Computed values

## BaCaAl4O8 in No. 6, -0.75% (100) biaxial strain
HSE12 results
computed direct band gap: 6.687 eV
median of the energy distribution of optical transitions: 14.51 eV